First-principles data

non-crystalline In-Ga oxide of metal composition In:Ga = 1:1, In atom (bonded to 6 O; 2.66 Å from the defect) at interstitial H (charge +1; as a hydroxyl; nearest metals In at 2.7 Å, In at 2.7 Å, Ga at 2.8 Å, In at 2.8 Å and In at 2.9 Å); HSE06 on r2SCAN geometries (remark: such values missed their lab check, which had only other elements; a learned potential made the glass; includes a lasting rearrangement of the glass); quadrupole coupling C_Q of ¹¹⁵In -234 MHz
free pair of neutral beryllium and magnesium atoms, ΔE = E_pair − ΣE_atom, lowest electronic state identified; scalar-relativistic CCSD(T) (remark: not checked against measurements); interaction energy (0.25 Å apart) 783.3 eV; interaction energy (0.3 Å apart) 560.4 eV; interaction energy (0.35 Å apart) 416.1 eV; interaction energy (0.4 Å apart) 309.7 eV; interaction energy (0.45 Å apart) 231.5 eV; interaction energy (0.5 Å apart) 174.4 eV
BN (F-43m), vacancy of B next to a vacancy of N, charge -2; r2SCAN (remark: such values missed their lab check); initial-state N 1s binding-energy shift from the perfect crystal (mean over 3 atoms 2.1 Å from the defect's centre) -3.82 eV; initial-state N 1s binding-energy shift from the perfect crystal (one atom 2.6 Å from the defect's centre) -1.00 eV
the gas-phase dissociation SiFI2⁻ → SiI2⁻ + F; ωB97M-V//ωB97X-D3(BJ) (remark: not checked against measurements); dissociation energy at 0 K 6.12 eV
N–O bond cleavage in adsorbed NO on Mo(110), leaving N* and O*; rev-vdW-DF2 (remark: this method missed its lab check; no saddle was found on the path); energy of the proposed path's top above the adsorbed reactant 0.00 eV
ZnNi₂Ge (Fm3̄m, No. 225), r2SCAN lattice parameters and atomic positions; r2SCAN + Boltzmann transport with a constant mean free path (remark: this method missed its lab check); ordinary weak-field Hall coefficient at 295 K (negative if electron-like) 0.501 ×10⁻¹⁰ m³/C
bare Al(111) surface, surface Al atom (bonded to 9 Al, and to Mo of the adsorbate; 0.1 Å below the adsorbate-free surface's top heavy atom; one of 3 alike) beside the adsorbed product of the step MoO2Cl2 → MoOCl2* + O*, surface coverage 0.91 nm⁻²; PBEsol ΔSCF on r2SCAN+rVV10 geometries (remark: its lab check passed, but had no case like this; the product may have lower forms); core-level Al 2p3/2 binding energy (from the Fermi level, calibrated to one measured line) 72.49 eV; core-level Al 2p3/2 binding-energy shift (relative to the substrate's own line) -0.15 eV
amorphous InGaZnO4 (cooled at 3 K/ps), Zn atom (bonded to 4 O at 1.85 to 2.09 Å), defect-free, quenched sample 5; HSE06 on r2SCAN geometries (remark: such values missed their lab check; a learned potential made the glass); quadrupole coupling C_Q of ⁶⁷Zn 26.8 MHz